GGA-PBEsol run on Cl1 Hf2 I3 P4 Zr2, nanosheet finished: mean distance to the nearest neighbour = 2.628 Å, height between the outermost atoms = 3.580 Å, lattice constant a = 7.635 Å, lattice constant b = 13.50 Å, mean distance from Cl to its 3 nearest neighbours = 2.720 Å, mean distance from I to its 3 nearest neighbours = 3.025 Å
PW91 run on Al1 Ga2 In1 O6 in R3, neutral antisite Al on the In sublattice (Al_In), supercell size: 40 atoms, reference: pure elements (remark: doubtful: it includes the strain energy of another functional's geometry) finished: formation energy = -3.4 eV
HSE06@PBE run on (100)-oriented Al1 As1 In2 P2 surface in Imm2, 8.3-Å-thick slab finished: computed smallest direct gap = 2.105 eV
r²SCAN run on ordered Hf0.5Ti0.5N in Pmmn, Ti-site W (W_Ti), 1-in-8 replacement finished: density of states within about 0.4 eV of the Fermi level = 0.349 states/eV per atom
GGA-PBEsol run on ordered Ge0.5Si0.5O2 in C222_1 finished: formation energy = -2.3 eV per atom
LDA run on O8 Si2 Ti1 Zr1 in Pm, O-site N (N_O) (site 5 of 6), 12.5% N doping finished: net spin moment of the cell = 1 μB, largest spin moment on one atom = 0.494 μB
GGA-PBEsol run on Ag1 Al1 O2 in P6_3/mmc, neutral interstitial H atom (H_i), 32-atom host supercell finished: largest shift of a host atom = 0.085 Å
r²SCAN run on Co1 Cu1 Hf2 in P4/mmm, neutral antisite Hf on the Co sublattice (Hf_Co), 32-atom host supercell finished: density of states within about 0.4 eV of the Fermi level = 0.783 states/eV per atom, spin polarisation near the Fermi level = 9.01 %, net spin moment of the cell = 5.742 μB, largest spin moment on one atom = 1.370 μB
vdW-DF-cx run on Ti2GeSi3 in C2, (100) surface, 8.4 Å film finished: density of states within about 0.2 eV of the Fermi level = 0.490 states/eV per atom
LDA run on Li1 Na1 Nb2 O6 in R3 finished: volume = 11 Å³ per atom
HSE06 run on MnZnS2, (110) film, about 7 Å thick ({100} on the underlying cubic axes) (remark: doubtful: this k-mesh is coarse for a metal) finished: work function = 4.0 eV
LDA run on monoclinic KO3Cl in P2_1/m, Cl-site Te (Te_Cl), 1-in-8 replacement finished: net spin moment of the cell = 1.001 μB, largest spin moment on one atom = 0.203 μB
GGA-PBE run on Al1 Bi1 In3 Sb3 in R3m, Al-site Zn (Zn_Al), 1-in-4 replacement finished: substitution energy = 0.3 eV
MACE-MPA-0+D3(BJ) (machine-learned potential) run on (0001)-oriented hexagonal Gd2O3 surface, 11.7-Å-thick slab finished: surface energy = 1.2 J/m²
GGA-PBEsol run on Ge1 Si1 W1 in Ibam finished: density of states within about 0.4 eV of the Fermi level = 0.199 states/eV per atom
GGA-PBEsol run on Al8 La1 Y3 in P-4m2, neutral vacancy on the Y sublattice (V_Y) (next to 12 Al and 4 Y), 24-atom host supercell finished: density of states within about 0.4 eV of the Fermi level = 0.528 states/eV per atom